Simulation summary

| formula | symmetry | case | method | remark | γ_surf [J/m^2] |
|---|---|---|---|---|---|
| ordered In₀.₅Ga₀.₅Bi (001) | P4₂/nmc | 19.7 Å thin film | GGA-PBE | - | 0.17 |
| Au₃Cd₂ (001) | C2/m | 4.7 Å thin film | PW91 | - | 0.95 |
| Zn3O2S | Imm2 | (100) surface, 3.5 Å film | GGA-PBE | - | 0.38 |
| ordered Sn₀.₅Si₀.₅O₂ (010) | Cmmm | 9.7 Å thin film | LAK | doubtful: it includes the strain energy of another functional's geometry | 1.54 |
| SnGeSTe (010) | Cm | 8.4 Å thin film | rSCAN | doubtful: it includes the strain energy of another functional's geometry | 0.23 |
| Na₂TaNbO₆ (112̄0) | R3̄ | 5.5 Å thin film | GGA-PBE | doubtful: it includes the strain energy of another functional's geometry | 0.72 |
| FeB-type titanium monosilicide (100) | - | 9.8 Å thin film | MACE-MPA-0 (machine-learned potential) | - | 2.29 |
| FeSi-type RhSn (001) | - | 10.2 Å thin film | LDA | - | 1.30 |
| β-Ge3N4 | P63/m | (0001) surface, 7.7 Å film | GGA-PBE | doubtful: it includes the strain energy of another functional's geometry | 1.94 |
| α-copper indium diselenide (110) | - | 4.1 Å thin film | GGA-PBEsol | - | 0.36 |
| B2NP | R3m | (11-20) surface, 5.8 Å film | GGA-PBE | - | -0.12 |
| orthorhombic PtSi | Pnma | (100) surface, 11.3 Å film | GGA-PBE | - | 1.44 |
| FeCoB₂ (100) | Pmn2₁ | 9.0 Å thin film | PET-OMat-S (machine-learned potential) | - | 2.98 |
| zinc silicon nitride (ZnSiN₂) | R3m | (112̄0) slab, 9.2 Å thin film | GGA-PBE | - | 0.92 |
| WMoSi4 | C2/m | (100) surface, 3.9 Å film | PET-OMat-S (machine-learned potential) | - | 2.23 |
| CoPtSi₂ (010) | Pmc2₁ | 11.8 Å thin film | PET-OMat-S (machine-learned potential) | - | 1.97 |